Relaxed structures from a DFT study of interstitial Si at the C core of the basal 90° Shockley partial in SiC (P63mc)

They can include metastable forms and reference structures, such as a clean host or a free molecule. Learned potentials proposed many of the starting structures, and made any amorphous part.

The defect in the dipole's cell (C448Si449), relaxed in r2SCAN:
897
Lattice="19.5304 -20.1947 -1.4829 17.7455 20.1947 1.5496 0 0 12.3107" pbc="T T T"
C 6.96 -2.988 -0.093
Si 5.272 -2.247 -0.085
C 19.08 -17.973 -0.015
Si 20.876 -17.348 -0.009
C 20.97 -15.455 0.009
C 15.681 -15.424 -0.006
Si 17.454 -14.802 0.004
Si 22.763 -14.83 0.017
C 17.496 -12.91 0.02
C 22.809 -12.926 0.034
Si 15.735 -12.276 0.017
Si 21.038 -12.29 0.03
Si 26.385 -12.323 0.049
C 10.431 -10.398 0.023
C 15.74 -10.398 0.029
C 21.054 -10.396 0.042
Si 13.969 -9.778 0.027
Si 19.276 -9.765 0.039
C 8.652 -7.924 0.014
C 13.955 -7.903 0.037
Si 10.426 -7.327 0.039
Si 15.714 -7.266 0.045
C 31.805 -5.326 0.032
Si 6.914 -4.855 -0.036
Si 28.181 -4.583 0.036
C 33.717 -2.819 0.005
C 28.171 -2.607 0.002
Si 10.463 -2.406 0.027
Si 31.953 -2.154 -0.015
C 26.399 -10.405 0.054
Si 24.62 -9.755 0.052
C 19.261 -7.87 0.051
C 24.62 -7.838 0.063
C 29.97 -7.836 0.052
Si 21.033 -7.236 0.059
Si 26.402 -7.185 0.065
C 10.424 -5.46 0.059
C 15.676 -5.386 0.057
C 20.987 -5.346 0.075
C 26.389 -5.264 0.078
Si 12.19 -4.835 0.058
Si 17.426 -4.736 0.068
Si 22.754 -4.698 0.086
C 12.181 -2.972 0.084
C 17.337 -2.847 0.081
C 22.647 -2.803 0.113
Si 15.557 -2.229 0.075
Si 20.826 -2.191 0.1
Si 26.236 -2.078 0.128
C 15.396 -0.344 0.071
C 20.616 -0.306 0.116
Si 13.618 0.278 0.072
Si 18.817 0.319 0.095
Si 24.064 0.371 0.186
C 10.416 -0.548 0.256
C 25.854 -0.221 0.296
C 29.611 -0.196 1.306
C 7.663 -0.591 1.446
C 2.86 -0.323 1.448
Si 4.671 0.288 1.43
Si 31.396 0.385 1.432
Si 18.227 -17.335 1.525
C 18.318 -15.444 1.541
Si 14.828 -14.774 1.535
Si 20.1 -14.815 1.549
Si 7.771 -7.315 1.547
C 7.776 -5.434 1.539
C 4.406 -2.872 1.486
C 30.989 -2.765 1.536
Si 7.643 -2.465 1.504
Si 2.672 -2.217 1.481
Si 34.646 -2.191 1.538
Si 29.204 -2.054 1.503
C 34.85 -0.296 1.502
Si 36.647 0.33 1.521
C 4.9 2.176 1.468
C 31.576 2.275 1.505
Si 6.744 2.762 1.474
Si 33.347 2.882 1.523
Si 28.165 3.028 1.527
C 6.804 4.669 1.507
C 28.178 4.878 1.542
Si 8.617 5.274 1.546
Si 29.946 5.458 1.542
C 8.631 7.207 1.546
C 12.204 9.764 1.548
Si 10.428 10.426 1.542
C 15.793 12.301 1.535
C 21.095 12.285 1.544
Si 17.575 12.924 1.535
Si 22.865 12.891 1.545
Si 12.237 12.964 1.53
C 17.629 14.817 1.519
C 22.893 14.766 1.528
Si 19.416 15.447 1.518
Si 14.086 15.477 1.512
C 19.524 17.343 1.496
Si 17.78 17.99 1.491
C 23.64 -15.476 1.554
C 25.482 -12.952 1.583
C 14.854 -12.891 1.553
C 20.147 -12.917 1.565
Si 13.091 -12.264 1.551
Si 18.381 -12.286 1.562
Si 23.708 -12.3 1.576
C 13.089 -10.396 1.564
C 18.392 -10.399 1.574
C 23.726 -10.396 1.587
Si 11.316 -9.788 1.564
Si 16.619 -9.769 1.572
Si 21.945 -9.76 1.584
Si 27.291 -9.758 1.595
C 11.309 -7.92 1.573
C 16.602 -7.882 1.584
C 21.936 -7.857 1.597
C 27.297 -7.829 1.601
Si 13.076 -7.303 1.58
Si 18.367 -7.25 1.592
Si 23.714 -7.216 1.604
Si 29.078 -7.181 1.59
C 13.058 -5.44 1.594
C 18.321 -5.364 1.607
C 23.677 -5.317 1.62
C 29.091 -5.245 1.577
Si 9.537 -4.837 1.577
Si 14.801 -4.768 1.603
Si 20.078 -4.72 1.617
Si 25.455 -4.651 1.627
Si 30.918 -4.668 1.567
C 9.516 -2.899 1.599
C 14.745 -2.883 1.618
C 19.974 -2.828 1.636
Si 12.992 -2.279 1.621
Si 18.175 -2.209 1.629
Si 9.343 -0.84 1.62
C 12.941 -0.39 1.643
C 17.991 -0.324 1.634
Si 16.191 0.297 1.636
C 10.592 2.102 1.606
C 15.963 2.192 1.617
C 21.263 2.23 1.631
C 26.432 2.396 1.635
Si 12.371 2.807 1.608
Si 17.722 2.832 1.618
Si 22.997 2.88 1.636
C 12.26 4.686 1.581
C 17.626 4.723 1.598
C 22.929 4.767 1.605
Si 14.04 5.333 1.585
Si 19.388 5.364 1.599
Si 24.669 5.441 1.594
C 13.998 7.236 1.568
C 19.344 7.257 1.58
C 24.648 7.313 1.578
C 29.953 7.329 1.56
Si 12.204 7.849 1.562
Si 17.561 7.874 1.575
Si 22.873 7.903 1.58
Si 28.182 7.936 1.562
C 17.549 9.766 1.558
C 22.859 9.777 1.567
Si 15.773 10.398 1.552
Si 21.087 10.398 1.56
Si 26.401 10.401 1.569
C 25.366 -2.75 1.663
Si 23.507 -2.159 1.659
C 23.241 -0.28 1.71
Si 11.269 0.301 1.72
Si 21.445 0.337 1.665
Si 26.629 0.549 1.877
Si 28.827 0.553 2.809
C 5.389 -0.349 3.028
C 32.219 -0.266 2.985
Si 7.169 0.244 3.019
Si 2.011 0.317 2.999
Si 34.013 0.346 3.035
C 7.604 2.109 3.013
C 2.208 2.207 3.013
C 29.005 2.4 3.045
Si 4.022 2.823 3.016
Si 5.916 5.328 3.049
C 16.87 17.356 3.033
C 19.079 -17.974 3.064
Si 20.875 -17.348 3.073
C 20.97 -15.455 3.087
C 15.682 -15.424 3.071
Si 17.455 -14.803 3.081
Si 22.763 -14.829 3.096
C 17.496 -12.91 3.097
C 22.81 -12.925 3.112
Si 15.735 -12.276 3.095
Si 21.038 -12.29 3.107
Si 26.384 -12.324 3.128
C 10.43 -10.397 3.098
C 15.739 -10.398 3.108
C 21.054 -10.396 3.12
C 26.398 -10.406 3.132
Si 13.969 -9.776 3.107
Si 19.276 -9.765 3.117
Si 24.62 -9.755 3.129
C 8.653 -7.919 3.087
C 13.954 -7.901 3.12
C 19.261 -7.87 3.13
C 24.62 -7.838 3.14
C 29.97 -7.838 3.129
Si 10.421 -7.311 3.102
Si 15.715 -7.267 3.126
Si 21.033 -7.236 3.138
Si 26.402 -7.186 3.143
C 10.416 -5.434 3.109
C 15.677 -5.391 3.142
C 31.805 -5.326 3.109
Si 6.908 -4.844 3.096
Si 12.188 -4.826 3.13
Si 28.181 -4.583 3.114
C 6.941 -2.978 3.097
C 12.183 -2.971 3.143
C 33.718 -2.819 3.082
C 28.171 -2.608 3.079
Si 5.243 -2.246 3.054
Si 31.954 -2.154 3.062
C 10.341 -0.548 3.08
C 34.189 2.237 3.06
Si 9.509 2.676 3.097
Si 30.761 2.948 3.05
C 9.508 4.609 3.089
C 14.941 4.694 3.13
C 20.286 4.738 3.142
C 25.55 4.841 3.134
C 30.808 4.822 3.077
Si 11.312 5.269 3.116
Si 16.715 5.343 3.134
Si 22.038 5.386 3.14
Si 27.302 5.477 3.091
C 11.306 7.198 3.101
C 16.672 7.243 3.114
C 22.001 7.274 3.121
C 27.297 7.34 3.1
Si 9.527 7.849 3.088
Si 14.883 7.858 3.11
Si 20.222 7.883 3.117
Si 25.523 7.927 3.113
C 9.535 9.774 3.081
C 14.879 9.76 3.093
C 20.207 9.768 3.101
C 25.515 9.792 3.108
Si 13.101 10.403 3.086
Si 18.435 10.399 3.094
Si 23.742 10.402 3.103
C 13.121 12.317 3.071
C 18.451 12.295 3.077
C 23.744 12.282 3.089
Si 14.912 12.934 3.07
Si 20.226 12.916 3.079
C 14.963 14.832 3.054
C 20.274 14.806 3.063
Si 22.052 15.424 3.064
Si 16.761 15.458 3.054
C 20.987 -5.346 3.154
C 26.389 -5.264 3.155
Si 17.425 -4.737 3.151
Si 22.754 -4.698 3.165
C 17.336 -2.849 3.168
C 22.646 -2.803 3.193
Si 10.478 -2.389 3.21
Si 15.553 -2.233 3.176
Si 20.824 -2.191 3.182
Si 26.236 -2.078 3.205
C 15.397 -0.349 3.186
C 20.613 -0.307 3.2
Si 18.812 0.316 3.184
C 13.261 2.135 3.16
C 18.625 2.21 3.162
C 23.876 2.263 3.182
Si 15.035 2.798 3.158
Si 20.372 2.851 3.165
Si 25.574 2.978 3.171
Si 13.585 0.231 3.258
Si 24.064 0.371 3.263
C 25.854 -0.221 3.373
C 29.612 -0.196 4.383
C 7.993 -0.411 4.501
Si 31.397 0.385 4.509
C 17.957 19.886 4.545
Si 18.226 -17.334 4.603
C 23.637 -15.468 4.639
C 18.318 -15.443 4.619
Si 14.828 -14.774 4.612
Si 20.099 -14.814 4.628
C 14.854 -12.89 4.63
C 20.147 -12.916 4.643
Si 13.09 -12.263 4.629
Si 18.381 -12.285 4.639
C 13.087 -10.395 4.641
Si 11.314 -9.784 4.636
C 11.303 -7.914 4.64
Si 7.774 -7.327 4.627
C 7.788 -5.465 4.619
Si 30.918 -4.668 4.644
C 4.377 -2.882 4.587
C 30.99 -2.765 4.613
Si 7.855 -2.295 4.592
Si 2.653 -2.217 4.575
Si 34.646 -2.191 4.617
Si 29.204 -2.054 4.58
C 2.812 -0.322 4.557
C 34.849 -0.296 4.581
Si 4.595 0.301 4.561
Si 36.645 0.329 4.603
C 4.879 2.186 4.565
C 31.576 2.275 4.582
Si 6.725 2.78 4.573
Si 33.348 2.882 4.6
Si 28.165 3.028 4.604
C 6.795 4.68 4.594
C 28.179 4.877 4.619
Si 8.611 5.272 4.629
Si 29.947 5.459 4.62
C 8.63 7.205 4.626
C 13.982 7.21 4.646
C 29.953 7.33 4.637
Si 12.198 7.843 4.638
Si 28.181 7.936 4.639
C 12.203 9.761 4.625
C 17.548 9.764 4.635
C 22.859 9.779 4.642
Si 10.427 10.424 4.619
Si 15.772 10.397 4.628
Si 21.087 10.399 4.637
Si 26.401 10.404 4.644
C 15.793 12.3 4.612
C 21.095 12.285 4.621
Si 17.575 12.924 4.613
Si 22.864 12.893 4.626
Si 12.236 12.963 4.607
C 17.628 14.817 4.597
C 22.89 14.768 4.614
Si 19.414 15.447 4.598
Si 14.087 15.477 4.589
C 19.521 17.344 4.577
Si 17.777 17.99 4.569
C 25.481 -12.947 4.664
Si 23.707 -12.298 4.656
C 18.392 -10.398 4.652
C 23.725 -10.394 4.665
Si 16.619 -9.768 4.651
Si 21.944 -9.759 4.662
Si 27.291 -9.758 4.673
C 16.601 -7.882 4.665
C 21.936 -7.857 4.675
C 27.297 -7.829 4.678
Si 13.068 -7.292 4.659
Si 18.366 -7.249 4.672
Si 23.714 -7.216 4.681
Si 29.078 -7.181 4.667
C 13.041 -5.425 4.678
C 18.319 -5.364 4.689
C 23.678 -5.317 4.698
C 29.091 -5.245 4.655
Si 9.545 -4.847 4.661
Si 14.788 -4.764 4.683
Si 20.077 -4.72 4.697
Si 25.455 -4.651 4.704
C 9.564 -2.979 4.683
C 14.714 -2.895 4.702
C 19.971 -2.828 4.718
C 25.367 -2.75 4.74
Si 12.944 -2.246 4.713
Si 18.169 -2.208 4.714
Si 23.508 -2.159 4.737
C 12.75 -0.45 4.723
C 17.981 -0.323 4.728
Si 9.837 0.168 4.734
Si 16.171 0.292 4.736
Si 21.448 0.337 4.743
C 10.34 2.031 4.675
C 15.959 2.188 4.698
C 21.265 2.23 4.709
C 26.432 2.396 4.712
Si 12.245 2.649 4.683
Si 17.716 2.829 4.696
Si 22.998 2.881 4.714
C 12.203 4.602 4.657
C 17.624 4.719 4.675
C 22.93 4.767 4.683
Si 14.002 5.288 4.662
Si 19.386 5.363 4.676
Si 24.669 5.441 4.671
C 19.342 7.256 4.657
C 24.648 7.314 4.654
Si 17.558 7.871 4.651
Si 22.873 7.904 4.656
C 23.244 -0.28 4.788
Si 26.63 0.549 4.954
Si 28.828 0.553 5.886
Si 7.226 0.234 6.025
C 19.076 -17.972 6.145
C 15.681 -15.424 6.149
Si 6.923 -4.833 6.143
C 6.982 -2.964 6.109
Si 5.279 -2.255 6.114
Si 31.953 -2.154 6.14
C 5.435 -0.357 6.083
C 32.218 -0.266 6.063
Si 1.994 0.32 6.098
Si 34.01 0.347 6.114
C 7.589 2.119 6.125
C 2.202 2.211 6.1
C 34.188 2.237 6.138
C 29.005 2.4 6.122
Si 4.015 2.833 6.108
Si 30.761 2.947 6.128
Si 5.913 5.335 6.136
C 13.12 12.316 6.148
Si 14.911 12.934 6.147
C 14.962 14.832 6.131
C 20.268 14.802 6.143
Si 16.761 15.458 6.132
C 16.869 17.356 6.113
Si 20.871 -17.343 6.155
C 20.968 -15.45 6.167
Si 17.454 -14.802 6.159
Si 22.761 -14.824 6.178
C 17.496 -12.909 6.175
C 22.809 -12.921 6.191
Si 15.735 -12.275 6.172
Si 21.037 -12.288 6.186
Si 26.384 -12.321 6.209
C 10.432 -10.398 6.174
C 15.738 -10.397 6.185
C 21.054 -10.395 6.198
C 26.398 -10.404 6.211
Si 13.967 -9.775 6.184
Si 19.276 -9.764 6.195
Si 24.62 -9.754 6.207
C 8.652 -7.933 6.165
C 13.95 -7.899 6.196
C 19.262 -7.87 6.208
C 24.62 -7.838 6.218
C 29.97 -7.837 6.207
Si 10.422 -7.326 6.18
Si 15.711 -7.264 6.205
Si 21.033 -7.236 6.216
Si 26.402 -7.186 6.22
C 10.412 -5.47 6.191
C 15.668 -5.386 6.223
C 20.987 -5.346 6.232
C 26.389 -5.264 6.233
C 31.804 -5.326 6.186
Si 12.151 -4.798 6.212
Si 17.416 -4.733 6.228
Si 22.755 -4.698 6.242
Si 28.181 -4.583 6.191
C 12.092 -2.918 6.237
C 17.316 -2.843 6.248
C 33.717 -2.819 6.16
C 28.172 -2.608 6.157
Si 15.52 -2.222 6.242
Si 13.426 0.233 6.24
C 13.233 2.134 6.226
C 18.627 2.212 6.237
Si 9.476 2.685 6.211
Si 15.015 2.791 6.222
Si 20.373 2.852 6.242
Si 25.575 2.978 6.248
C 9.501 4.614 6.189
C 14.933 4.688 6.204
C 20.286 4.739 6.218
C 25.55 4.842 6.211
C 30.808 4.822 6.154
Si 11.308 5.263 6.189
Si 16.708 5.34 6.206
Si 22.038 5.387 6.217
Si 27.303 5.477 6.168
C 11.305 7.196 6.176
C 16.67 7.241 6.19
C 22.001 7.274 6.197
C 27.298 7.34 6.176
Si 9.527 7.848 6.167
Si 14.88 7.853 6.181
Si 20.222 7.883 6.193
Si 25.524 7.927 6.189
C 9.535 9.774 6.159
C 14.878 9.757 6.166
C 20.207 9.768 6.178
C 25.515 9.791 6.183
Si 13.101 10.402 6.161
Si 18.435 10.398 6.171
Si 23.741 10.399 6.18
C 18.45 12.294 6.155
C 23.744 12.276 6.167
Si 20.224 12.915 6.157
Si 22.042 15.42 6.15
C 22.647 -2.803 6.27
Si 10.327 -2.352 6.285
Si 20.826 -2.19 6.259
Si 26.237 -2.078 6.282
C 15.31 -0.342 6.274
C 20.618 -0.306 6.278
Si 18.817 0.319 6.26
Si 24.066 0.371 6.34
C 23.877 2.263 6.259
C 25.856 -0.221 6.45
C 9.759 -0.551 6.58
C 8.216 -0.556 7.35
C 29.611 -0.196 7.461
Si 7.865 -2.383 7.635
Si 2.671 -2.218 7.649
C 2.848 -0.321 7.633
Si 4.654 0.297 7.625
Si 31.396 0.385 7.587
C 4.887 2.189 7.646
C 17.946 19.886 7.636
Si 18.223 -17.333 7.682
C 23.638 -15.467 7.716
C 18.316 -15.442 7.697
Si 14.828 -14.774 7.69
Si 20.097 -14.812 7.706
C 14.854 -12.891 7.708
C 20.146 -12.914 7.721
C 25.482 -12.948 7.745
Si 13.091 -12.265 7.706
Si 18.38 -12.285 7.717
Si 23.707 -12.298 7.735
C 13.088 -10.399 7.718
C 18.391 -10.398 7.73
C 23.726 -10.394 7.743
Si 11.316 -9.79 7.715
Si 16.618 -9.768 7.728
Si 21.945 -9.759 7.74
C 11.305 -7.925 7.719
C 16.6 -7.881 7.741
Si 7.768 -7.335 7.699
Si 13.064 -7.289 7.732
Si 18.365 -7.248 7.748
Si 29.078 -7.18 7.745
C 7.779 -5.478 7.688
C 13.031 -5.418 7.748
C 29.091 -5.245 7.732
Si 9.546 -4.894 7.743
Si 30.918 -4.667 7.722
C 4.401 -2.882 7.654
C 30.989 -2.765 7.691
Si 34.642 -2.191 7.696
Si 29.204 -2.054 7.658
C 34.843 -0.296 7.662
Si 36.636 0.331 7.686
C 31.576 2.275 7.66
Si 6.73 2.783 7.659
Si 33.347 2.882 7.678
Si 28.166 3.028 7.682
C 6.797 4.684 7.681
C 12.236 4.657 7.735
C 17.624 4.723 7.749
C 28.179 4.877 7.697
Si 8.613 5.28 7.717
Si 14.021 5.316 7.737
Si 24.67 5.441 7.748
Si 29.947 5.458 7.697
C 8.63 7.211 7.708
C 13.991 7.226 7.724
C 19.343 7.257 7.734
C 24.648 7.313 7.731
C 29.954 7.328 7.714
Si 12.201 7.846 7.713
Si 17.559 7.872 7.726
Si 22.873 7.902 7.733
Si 28.182 7.935 7.716
C 12.203 9.763 7.701
C 17.548 9.764 7.711
C 22.859 9.776 7.719
Si 10.427 10.425 7.697
Si 15.772 10.396 7.703
Si 21.088 10.399 7.714
Si 26.401 10.397 7.722
C 15.792 12.299 7.688
C 21.097 12.285 7.698
Si 17.574 12.924 7.69
Si 22.868 12.894 7.703
Si 12.236 12.964 7.685
C 17.626 14.816 7.676
C 22.898 14.769 7.688
Si 19.411 15.445 7.679
Si 14.086 15.477 7.667
C 19.513 17.341 7.665
Si 17.771 17.99 7.655
Si 27.291 -9.756 7.751
C 21.936 -7.857 7.752
C 27.297 -7.828 7.756
Si 23.714 -7.216 7.759
C 18.318 -5.363 7.763
C 23.679 -5.317 7.776
Si 14.771 -4.753 7.757
Si 20.076 -4.719 7.773
Si 25.456 -4.651 7.782
C 9.553 -3.065 7.792
C 14.676 -2.863 7.777
C 19.969 -2.826 7.793
C 25.368 -2.75 7.818
Si 12.886 -2.259 7.784
Si 18.165 -2.204 7.782
Si 23.51 -2.159 7.814
C 12.583 -0.385 7.837
C 17.975 -0.319 7.794
Si 16.161 0.301 7.782
Si 21.452 0.339 7.819
C 10.499 2.093 7.766
C 15.957 2.195 7.764
C 21.267 2.231 7.785
C 26.432 2.396 7.79
Si 12.309 2.752 7.754
Si 17.717 2.833 7.767
Si 23 2.881 7.791
C 22.93 4.767 7.76
Si 19.386 5.364 7.751
C 23.247 -0.279 7.865
Si 10.699 0.202 7.95
Si 26.63 0.55 8.032
Si 7.473 0.206 8.994
Si 28.827 0.553 8.964
C 5.579 -0.359 9.102
C 32.215 -0.266 9.142
C 19.076 -17.972 9.221
Si 20.871 -17.344 9.229
C 20.967 -15.451 9.244
C 15.68 -15.424 9.227
Si 17.453 -14.801 9.237
Si 15.734 -12.275 9.25
C 8.652 -7.938 9.242
Si 6.928 -4.844 9.215
C 6.998 -2.974 9.188
C 33.716 -2.819 9.239
C 28.172 -2.607 9.235
Si 5.308 -2.251 9.173
Si 31.952 -2.154 9.219
Si 2.005 0.322 9.162
Si 34.007 0.347 9.193
C 7.671 2.103 9.169
C 2.204 2.214 9.175
C 34.186 2.238 9.217
C 29.005 2.4 9.2
Si 4.019 2.834 9.181
Si 30.761 2.947 9.206
C 30.808 4.821 9.232
Si 5.915 5.332 9.217
Si 27.303 5.477 9.246
Si 9.528 7.854 9.246
C 9.535 9.777 9.237
C 14.88 9.763 9.245
Si 13.101 10.404 9.238
Si 18.435 10.399 9.247
C 13.12 12.317 9.226
C 18.451 12.294 9.232
C 23.74 12.269 9.244
Si 14.911 12.934 9.224
Si 20.226 12.915 9.234
C 14.961 14.831 9.209
C 20.273 14.803 9.22
Si 22.051 15.42 9.223
Si 16.758 15.457 9.211
C 16.863 17.355 9.193
Si 22.76 -14.826 9.254
C 17.495 -12.909 9.253
C 22.807 -12.923 9.269
Si 21.037 -12.289 9.264
Si 26.386 -12.321 9.286
C 10.432 -10.399 9.254
C 15.738 -10.398 9.262
C 21.054 -10.395 9.275
C 26.399 -10.404 9.288
Si 13.967 -9.776 9.259
Si 19.276 -9.764 9.272
Si 24.621 -9.754 9.285
C 13.95 -7.9 9.268
C 19.262 -7.87 9.284
C 24.62 -7.838 9.296
C 29.97 -7.835 9.285
Si 10.426 -7.342 9.262
Si 15.71 -7.262 9.278
Si 21.033 -7.236 9.292
Si 26.402 -7.185 9.298
C 10.42 -5.494 9.279
C 15.667 -5.381 9.291
C 20.988 -5.345 9.308
C 26.389 -5.263 9.311
C 31.804 -5.326 9.265
Si 12.156 -4.814 9.292
Si 17.418 -4.733 9.301
Si 22.755 -4.697 9.319
Si 28.181 -4.583 9.269
C 12.103 -2.932 9.326
C 17.317 -2.842 9.316
C 22.648 -2.803 9.346
Si 10.336 -2.39 9.346
Si 15.527 -2.222 9.307
Si 20.827 -2.19 9.333
C 15.324 -0.338 9.316
C 20.62 -0.305 9.35
Si 13.503 0.273 9.319
Si 18.821 0.321 9.325
C 13.271 2.166 9.297
C 18.628 2.214 9.31
C 23.877 2.263 9.337
Si 9.552 2.685 9.279
Si 15.044 2.813 9.296
Si 20.375 2.853 9.317
Si 25.575 2.978 9.326
C 9.525 4.618 9.265
C 14.947 4.705 9.282
C 20.287 4.74 9.295
C 25.55 4.842 9.289
Si 11.323 5.285 9.268
Si 16.719 5.349 9.283
Si 22.039 5.387 9.294
C 11.309 7.208 9.256
C 16.675 7.247 9.268
C 22.002 7.274 9.275
C 27.298 7.34 9.254
Si 14.886 7.863 9.259
Si 20.223 7.884 9.27
Si 25.523 7.924 9.267
C 20.208 9.768 9.255
C 25.514 9.786 9.261
Si 23.739 10.395 9.257
Si 26.237 -2.078 9.36
Si 24.067 0.371 9.419
C 25.857 -0.221 9.529
C 9.94 -0.562 9.647
C 8.298 -0.55 10.443
C 29.609 -0.196 10.539
Si 4.695 0.296 10.642
C 4.395 -2.88 10.707
Si 7.896 -2.378 10.699
Si 2.672 -2.216 10.71
Si 29.204 -2.054 10.736
C 2.873 -0.32 10.679
C 34.846 -0.296 10.738
Si 31.395 0.386 10.666
C 4.912 2.184 10.704
C 31.575 2.275 10.738
Si 6.768 2.753 10.715
Si 14.086 15.477 10.745
C 19.516 17.341 10.733
Si 17.774 17.99 10.727
C 17.952 19.887 10.707
Si 18.224 -17.333 10.759
C 23.641 -15.475 10.787
C 18.316 -15.442 10.774
Si 14.827 -14.774 10.768
Si 20.098 -14.813 10.784
C 25.482 -12.952 10.817
C 14.854 -12.891 10.786
C 20.146 -12.915 10.799
Si 13.091 -12.265 10.784
Si 18.38 -12.285 10.795
Si 23.708 -12.299 10.81
C 13.088 -10.397 10.796
C 18.391 -10.398 10.807
C 23.726 -10.395 10.82
Si 11.315 -9.79 10.797
Si 16.618 -9.768 10.804
Si 21.945 -9.76 10.817
Si 27.291 -9.756 10.829
C 11.305 -7.923 10.808
C 16.601 -7.881 10.815
C 21.936 -7.857 10.83
C 27.297 -7.827 10.834
Si 7.77 -7.34 10.775
Si 13.07 -7.299 10.809
Si 18.366 -7.249 10.823
Si 23.714 -7.216 10.837
Si 29.078 -7.18 10.823
C 7.785 -5.484 10.763
C 13.045 -5.432 10.822
C 18.32 -5.363 10.837
C 29.091 -5.245 10.811
Si 9.553 -4.904 10.817
Si 14.785 -4.76 10.833
Si 20.078 -4.719 10.848
Si 30.918 -4.667 10.8
C 14.71 -2.87 10.849
C 30.989 -2.765 10.769
Si 12.943 -2.263 10.848
Si 34.645 -2.191 10.773
Si 16.19 0.305 10.841
Si 36.641 0.331 10.759
C 10.555 2.085 10.839
C 15.971 2.198 10.839
Si 12.345 2.775 10.833
Si 17.727 2.837 10.844
Si 33.346 2.883 10.756
Si 28.165 3.027 10.76
C 6.812 4.664 10.751
C 12.252 4.672 10.813
C 17.629 4.726 10.827
C 22.929 4.767 10.838
C 28.178 4.877 10.775
Si 8.625 5.273 10.791
Si 14.035 5.329 10.816
Si 19.391 5.366 10.829
Si 24.669 5.441 10.827
Si 29.947 5.458 10.775
C 8.633 7.207 10.785
C 13.996 7.235 10.802
C 19.346 7.259 10.812
C 24.648 7.313 10.81
C 29.954 7.328 10.792
Si 12.205 7.853 10.793
Si 17.562 7.876 10.805
Si 22.873 7.901 10.811
Si 28.183 7.935 10.795
C 12.205 9.767 10.78
C 17.55 9.767 10.789
C 22.858 9.774 10.798
Si 10.428 10.428 10.775
Si 15.773 10.399 10.782
Si 21.088 10.398 10.792
Si 26.4 10.393 10.799
C 15.792 12.301 10.766
C 21.096 12.284 10.776
Si 17.575 12.924 10.767
Si 22.868 12.89 10.779
Si 12.236 12.964 10.763
C 17.627 14.816 10.752
C 22.901 14.766 10.764
Si 19.413 15.445 10.753
C 23.678 -5.317 10.853
Si 25.455 -4.651 10.86
C 9.574 -3.073 10.866
C 19.972 -2.827 10.866
C 25.367 -2.749 10.895
Si 18.172 -2.207 10.854
Si 23.509 -2.159 10.891
C 12.729 -0.374 10.878
C 17.988 -0.321 10.857
C 23.245 -0.279 10.942
Si 21.45 0.338 10.895
C 21.265 2.231 10.863
C 26.432 2.396 10.868
Si 22.998 2.881 10.869
Si 10.899 0.204 10.987
Si 26.629 0.55 11.111
Si 28.827 0.553 12.043
C 5.522 -0.358 12.149
Si 7.401 0.201 12.103
C 32.217 -0.266 12.219
Si 2.022 0.319 12.224
C 2.211 2.21 12.244
Si 4.027 2.823 12.244
Si 34.01 0.347 12.269
C 7.685 2.082 12.259
C 34.187 2.238 12.294
C 29.005 2.4 12.278
Si 9.586 2.664 12.347
Si 30.761 2.947 12.284
C 9.533 4.605 12.338
C 30.808 4.821 12.31
Si 5.918 5.326 12.284
Si 11.328 5.288 12.345
Si 27.303 5.477 12.324
C 11.31 7.21 12.332
C 16.678 7.25 12.346
C 27.298 7.34 12.333
Si 9.529 7.855 12.322
Si 14.889 7.868 12.339
Si 20.223 7.884 12.349
Si 25.524 7.926 12.346
C 9.536 9.778 12.314
C 14.881 9.766 12.324
C 20.207 9.768 12.334
C 25.515 9.789 12.342
Si 13.102 10.405 12.318
Si 18.435 10.399 12.327
Si 23.739 10.395 12.335
C 13.121 12.318 12.304
C 18.451 12.294 12.31
C 23.741 12.269 12.322
Si 14.912 12.935 12.303
Si 20.225 12.915 12.311
C 14.963 14.832 12.287
C 20.273 14.803 12.295
Si 22.048 15.42 12.291
Si 16.761 15.457 12.287
C 16.868 17.355 12.269
C 13.294 2.17 12.378
C 18.626 2.212 12.391
C 23.875 2.263 12.415
Si 15.062 2.819 12.379
Si 20.373 2.852 12.397
Si 25.574 2.978 12.404
C 14.955 4.71 12.36
C 20.287 4.74 12.374
C 25.55 4.841 12.367
Si 16.725 5.352 12.363
Si 22.039 5.387 12.373
C 22.002 7.274 12.354
C 17.964 19.887 13.777
